Computed values

rhombohedral MgS (space group R3m, No. 160) was studied in DFT (r2SCAN) (remark: signs depend on the cell's orientation), where its nonlinear optical coefficient d33 equals 0.95 pm/V, its nonlinear optical coefficient d31 equals -0.75 pm/V and its nonlinear optical coefficient d22 equals -0.40 pm/V.